Calculated properties

HSE gives RhCu3Ga3 (P6_3/m, No. 176) a density of states N(E) averaged over approximately EF ± 0.4 eV of 0.288 states/eV per atom.
GGA-PBEsol predicts that the (010) facet of Ag2Te2S (C2/m, No. 12) (film 8.5 angstroms in thickness) has a calculated bandgap of 0.00 eV.
HSE predicts that MnFeCo6Ni6 (P-6, No. 174) (remark: doubtful: it includes the strain energy of another functional's geometry) has a formation energy from the elements of -0.10 eV/atom.
DFT-LDA predicts that a neutral Y vacancy (site 3 of 3) in Y4S3O4 (Amm2) (33-atom cell) has a net μ_spin per cell of 0.932 Bohr magnetons and a largest local spin magnetic moment μ_spin of 0.232 Bohr magnetons.
r²SCAN gives the neutral point defect Te_W in W2TiMoTe8 (P1, No. 1) (supercell of 24 atoms) a density of states N(E) averaged over approximately EF ± 0.4 eV of 0.560 states/eV per atom.
HSE12 gives the neutral point defect V_In in LaAu3In4 (P4/mmm, No. 123) (supercell of 32 atoms) a density of states N(E) averaged over approximately EF ± 0.4 eV of 0.367 states/eV per atom.
DFT-LDA predicts that PdNi2Si2 (P4/mbm, No. 127) has a density of states N(E) averaged over approximately EF ± 0.4 eV of 0.184 states/eV per atom.
r²SCAN gives Zn2Cr3O8 (C2/m, No. 12) a lattice constant a of 10.13 Å, a cell length b of 5.822 Å, a c of 4.965 Å, a density of 5.036 g/cc, an average nearest-neighbor distance ⟨dNN⟩ of 1.889 Å and an angle between the a and c axes of the conventional cell of 110.9 degrees.
HSE predicts that the point defect Ta_Hf in Y2HfN3 (P-3m1, No. 164) (1 out of 4) has a density of states N(E) averaged over approximately EF ± 0.4 eV of 0.185 states/eV per atom.
r2SCAN+rVV10 predicts that the point defect In_Ge (site 2 of 2) in Sn2Ge4Te7 (R-3m, No. 166) (1 out of 16) has a lattice constant a of 4.193 Å, a c of 74.02 Å, a ⟨d⟩ from the doped site to its 3 NNs of 2.885 Å and a lattice volume change on a per-atom basis of 0.295 %.
r²SCAN gives the (10-11) facet of Pd2Te3 (R-3c, No. 167) (film 11.5 angstroms in thickness) a density of states N(E) averaged over approximately EF ± 0.2 eV of 0.497 states/eV per atom.
r²SCAN predicts that Au substituting for Hf (15-fold site) in Hf5Ge3 (P63/mcm) (1 in 20) has a substitutional energy of 1.56 eV.
r2SCAN+SOC gives BaIr4In6 (I-42m, No. 121) (remark: doubtful: it includes the strain energy of another functional's geometry) a formation energy from the elements of -0.30 eV/atom.
GGA-PBEsol gives a slab model of the (110) surface of W2PtPd3 (~9 Å thick, indexed on the ordered crystal's axes, outermost Pd replaced by Ag) an average nearest-neighbor distance ⟨dNN⟩ of 2.621 Å, a vertical distance between the top and bottom atoms of 7.373 Å and a minimum distance d_min from a substitution site to any atom in the rest of the slab of 2.699 Å.
r²SCAN gives Be3HgTe2S2 (Cmm2, No. 35) a formation energy from the elements of -0.53 eV/atom.
GGA-PBEsol predicts that HfZrCN (P4mm) has a density of states N(E) averaged over approximately EF ± 0.4 eV of 0.237 states/eV per atom.